HSE06 on r2SCAN+rVV10 geometries predicts that a Pbcn HfO2 (100) slab in vacuum (6 cation layers) (indexed using lattice parameters 4.9, 5.7 and 5.2 Å, applied biaxial strain of -1.5%, nothing adsorbed) (remark: not checked against measurements; the k-mesh can miss a band edge) has an electron affinity (from the bulk band edge, mean of both faces) of 2.08 eV.

PBEsol at r2SCAN's lattice gives the Hf-C pair (Hf_Al–C_O) in alpha-aluminum oxide (charge state -1, C1 symmetry) a mean distance from C to 2 Al neighbours (for the defect's C) of 1.861 Å.

r2SCAN+rVV10 predicts that Pca2₁ ZrO2 with Y on 6.25% and Nb on 6.25% of the cation sites (zero stress, single Zr28Y2Nb2O64 SQS, lowest-energy unconstrained switching path found, 32 f.u. reversed) has a volume per cation site (at the transition state) of 34.16 Å³ and a theoretical band gap (at the transition state) of 3.8 eV.

r2SCAN + T-matrix and Boltzmann transport gives Au substituting for Al in wurtzite aluminum nitride (defect charge -2, concentration 1e20 cm⁻³, carrier-phonon scattering not included) (remark: this method missed its lab check on dopants that give free carriers; the defect's scattering is probably a little low; rough, as an atom is too loosely held to be harmonic) a mean phonon-defect scattering rate (2 THz) of 310 ns⁻¹, a mean phonon-defect scattering rate (3 THz) of 17 ns⁻¹, a mean phonon-defect scattering rate (4 THz) of 20 ns⁻¹, a mean phonon-defect scattering rate (6 THz) of 81 ns⁻¹, a mean phonon-defect scattering rate (8 THz) of 160 ns⁻¹ and a mean phonon-defect scattering rate (12 THz) of 160 ns⁻¹.

scalar-relativistic r2SCAN predicts that an isolated pair of neutral F and Ar atoms (lowest electronic state found) has a highest occupied orbital energy (1.4 Å apart) of -4.09 eV, a highest occupied orbital energy (1.5 Å apart) of -5.21 eV, a highest occupied orbital energy (1.6 Å apart) of -6.33 eV, a highest occupied orbital energy (1.8 Å apart) of -8.25 eV, a highest occupied orbital energy (2 Å apart) of -9.46 eV and a highest occupied orbital energy (2.2 Å apart) of -9.78 eV.

LAK on r2SCAN geometries predicts that an O atom (bonded to 2 In and 1 Ga; 3.15 Å from the defect) at an O vacancy (charge +2; the missing O was bonded to 1 In, 1 Ga and 1 Zn; nearest metals In at 2.3 Å, Zn at 2.4 Å, Ga at 2.8 Å, In at 3.1 Å and Ga at 3.4 Å) in amorphous InGaZnO4 of low density (5.24 g/cm³) (remark: such values missed their lab check; a learned potential made the glass) has a quadrupole coupling C_Q of ¹⁷O of 4.35 MHz.

rev-vdW-DF2 predicts that atomic O adsorbed on Al/Ni-terminated NiAl(110) precovered with 8.5 CO per nm² (slab area 0.94 × 10⁻¹⁴ cm² per cell) (remark: this method missed its lab check on clean surfaces; the surface itself rearranges) has a formation energy (against H2O(g) and H2(g)) of -0.92 eV and a change in adsorption energy from the clean surface (positive if weaker) of -0.13 eV.

B2GP-PLYP-D3(BJ)//ωB97X-D3(BJ) predicts that the gas-phase dissociative electron attachment e⁻ + WO(OMe) → WO⁻ + OCH3 (remark: not checked against measurements) has a thermochemical threshold energy at 0 K of 3.60 eV.

HSE gives the vacancy-B pair (v_C–B_C) in carbon (Fd-3m) (ground-state configuration in each charge state) a relaxation volume (charge -1, Fermi level at the valence band top) of 1.2 Å³, a relaxation volume (charge -1, Fermi level at the conduction band bottom) of 0.3 Å³, a slope of the formation energy with tensile biaxial strain in the (001) plane (charge -1, Fermi level at the valence band top) of -61 meV/%, a slope of the formation energy with tensile strain under uniaxial stress along [110] (charge -1, Fermi level at the valence band top, minimum over orientations) of -90 meV/% and a slope of the formation energy with tensile strain under uniaxial stress along [110] (charge -1, Fermi level at the valence band top, maximum over orientations) of 30 meV/%.

rev-vdW-DF2 gives the elementary step CH3CCHC(CH3)O* + O* → CH3CCHC(CH2)O* + OH* on Mo(110) a C-H distance in the transition state (breaking bond) of 1.51 Å, a H-O distance in the transition state (forming bond) of 1.16 Å, a magnitude of the transition state's imaginary frequency (rigid slab) of 1109 cm-1, a net Bader charge on the adsorbate in the transition state of -2.45 e and a zero-point correction to the forward barrier of -0.16 eV.

harmonic transition-state theory on rev-vdW-DF2 gives the reaction O2* → 2 O* on Ru(0001) precovered with 1.3 chd per nm² (1.59 nm² cell, chd: 1,3-cyclohexadiene) (remark: this method missed its lab check on clean surfaces' barriers; an adsorbed state may be short-lived; the search may have missed a lower arrangement of the layer; the saddle is mainly another motion than the bond's breaking) a log10 of the forward rate constant in s⁻¹ (200 °C) of 12.6, a log10 of the forward rate constant in s⁻¹ (300 °C) of 12.6 and a log10 of the forward rate constant in s⁻¹ (400 °C) of 12.6.

B3LYP-D4/C-PCM predicts that the second intermediate of B-O bond breaking in the aqueous etching of B2O3 by H3PO4 (modeled with the B(OH)2-OB(OH)2 cluster) (3 further explicit waters, etchant at 1 mol/L, associative path; at this point: adduct) has a B-O distance (bond to the leaving group) of 1.633 Å.

r2SCAN-D4//ωB97X-D3(BJ) predicts that gaseous TeOF3 (name: trifluorooxotellurium) (remark: this method's mean absolute error is over its lab check's limit) has an adiabatic electron affinity of 4.52 eV.

transition-state theory with Eckart tunneling on PW6B95-D3(BJ)//ωB97X-D3(BJ) predicts that the gas-phase ligand exchange Ru(C2H5)Cp(CO)2 + AlH3 → RuHCp(CO)2 + AlH2(C2H5) (remark: not checked against measurements) has a log10 of the rate constant in cm³ molecule⁻¹ s⁻¹ (100 °C, high-pressure limit) of -26.2, a log10 of the rate constant in cm³ molecule⁻¹ s⁻¹ (200 °C, high-pressure limit) of -23.6, a log10 of the rate constant in cm³ molecule⁻¹ s⁻¹ (300 °C, high-pressure limit) of -21.8 and a log10 of the rate constant in cm³ molecule⁻¹ s⁻¹ (400 °C, high-pressure limit) of -20.6.

HSE06 + one-dimensional multiphonon theory predicts that Ga substituting for Si in 4H-silicon carbide (Si(h) site, total magnetization 1 μ_B (q = 0) and 0 μ_B (q = -1)) (remark: the carrier changes its orbital on the way; from an extrapolated curve; near or past the s-wave limit, so it only shows fast capture; such values missed their lab check badly, and real capture can be far faster) has a direct multiphonon capture cross-section at 300 K (hole capture at charge -1) of 1.8e-12 cm², a direct multiphonon capture cross-section at 150 K (hole capture at charge -1) of 3.7e-12 cm², a direct multiphonon capture cross-section at 450 K (hole capture at charge -1) of 1.2e-12 cm², a direct multiphonon capture coefficient at 300 K (hole capture at charge -1) of 1.7e-05 cm³/s and an activation energy of the capture cross-section near 300 K (hole capture at charge -1) of -0.03 eV.

PBEsol on r2SCAN+rVV10 geometries predicts that perovskite CaTiO3 ((110) film at +2% biaxial strain, space group Pna21, pseudocubic axes a ≤ b) (remark: not checked against measurements) has a mean Born effective charge of Ca along a of 2.44 e, a mean Born effective charge of Ca along b of 2.44 e, a mean Born effective charge of Ca along c of 2.45 e, a mean Born effective charge of Ti along a of 6.86 e, a mean Born effective charge of Ti along b of 6.86 e and a mean Born effective charge of Ti along c of 6.27 e.

PBE0-D3(BJ)//ωB97X-D3(BJ) predicts that gaseous SnF4(PH3) (name: tetrafluoro(phosphine)tin) (remark: not checked against measurements) has a vertical ionization energy of 11.74 eV, an adiabatic ionization energy (the cation is in loosely held pieces) of 9.89 eV, a vertical electron affinity of 0.75 eV, an adiabatic electron affinity (the anion is in loosely held pieces) of 2.05 eV and an anion vertical detachment energy (the anion is in loosely held pieces) of 4.18 eV.

HSE gives interstitial H in amorphous In-Ga-Zn oxide (In:Ga:Zn = 5:1:6) (162-atom sample no. 6, Fermi level at the conduction band minimum, against ½H2) (remark: a learned potential made the glass; the activation energy is too high, to judge by measurements) a lowest formation energy plus long-range migration barrier (charge +1) of 0.17 eV.

HSE06 on r2SCAN+rVV10 geometries gives antipolar Pbca-ZrO2 with 12.5% of the host cations replaced by aluminum and 3.12% of the oxygen sites left vacant to compensate (cell and ions relaxed to zero stress, single Zr28Al4O62 SQS cell) (remark: not checked against measurements; the polar phase is strongly distorted) a highest filled level relative to the polar Pca21 phase's (aligned at the anions) of 0.04 eV and a lowest empty level relative to the polar Pca21 phase's (aligned at the anions) of -0.22 eV.

r2SCAN+rVV10 predicts that monoclinic (P21/c) Hf0.5Zr0.5O2 with Ca on 3.12% of the cation sites and compensating vacancies on 1.56% of the O sites (stress-free, one quasi-random Zr16Hf15CaO63 cell) has a density of 7.721 g/cm³ and an effective polar phonon frequency of 345 cm-1.

r²SCAN predicts that the C-Al pair (C_O–Al_In) in bixbyite indium(III) oxide (Ia-3) (charge +2, on the In site with 6 O at 2.13 to 2.23 Å, atom: C with 2 O at 1.29 Å and 1 Al at 1.91 Å, part of the defect) has a Bader charge of C (ground state) of 1.00 e.

r2SCAN ΔSCF on r2SCAN+rVV10 geometries predicts that a Sn atom (bonded to 3 N and C) of gaseous tris(dimethylamido)(isopropyl)tin (Sn(iPr)(NMe2)3) (isolated molecule) has a core-level Sn 3d5/2 binding-energy shift (relative to Sn bonded to 4 C in gaseous SnMe4) of -0.02 eV, an initial-state part of the Sn 3d5/2 shift (relative to Sn bonded to 4 C in gaseous SnMe4) of 0.26 eV and a final-state (screening) part of the Sn 3d5/2 shift (relative to Sn bonded to 4 C in gaseous SnMe4) of -0.28 eV.

ωB97X-D3(BJ) predicts that the gas-phase ligand exchange Al(N(CH3)2)3 + Al(CH3)3 → Al(N(CH3)2)2(CH3) + Al(N(CH3)2)(CH3)2 has a Al-C distance (new bond in the first product) of 1.95 Å, a Al-C Mayer bond order (new bond in the first product) of 1.10, a Hirshfeld charge on the Al in the first product of 0.57 e, a Al-N distance (new bond in the second product) of 1.78 Å, a Al-N Mayer bond order (new bond in the second product) of 1.14 and a Hirshfeld charge on the Al in the second product of 0.57 e.

RPBE//rev-vdW-DF2 gives CHCHCHCHCHCH adsorbed on Cu(111) (remark: the same calculation in rev-vdW-DF2 missed its lab check) a formation energy (against CH4(g) and H2(g)) of 10.00 eV.